{"formula": "gas-phase reaction ZrCl3(OtBu) → ZrCl3 + OtBu", "xc": "ωB97M-V//PBE0-D3(BJ) in PySCF", "remark": "not checked against measurements", "bond dissociation enthalpy at 298 K [kJ/mol]": 495.7}
{"formula": "amorphous phase of In-Ga-Zn-O with 1:1:4 cation stoichiometry", "case": "Zn atom (bonded to 4 O at 1.94 to 2.02 Å), quenched sample no. 3, free of defects", "xc": "r2SCAN with semicore states", "remark": "such values missed their lab check; a learned potential made the glass", "quadrupole coupling C_Q of ⁶⁷Zn [MHz]": 22.0}
{"formula": "Nb3B4", "sg": "Immm", "xc": "rev-vdW-DF2", "remark": "not checked against measurements", "harmonic free energy of formation at 200 °C [eV/atom]": -0.783, "harmonic free energy of formation at 300 °C [eV/atom]": -0.779, "harmonic free energy of formation at 400 °C [eV/atom]": -0.776}
{"formula": "transition state of the gas-phase silylation IrCp(CO)2 + SiH4 → Ir(SiH3)(CO)2 + CpH", "case": "singlet pathway, elementary step 1 of 2", "xc": "ωB97X-D3(BJ)", "magnitude of the imaginary frequency [cm-1]": 118, "Ir-H distance (additional bond between the two reactants) [Å]": 1.88, "Ir-H Mayer bond order (additional bond between the two reactants)": 0.18, "total Hirshfeld charge on the first reactant's atoms [e]": 0.01}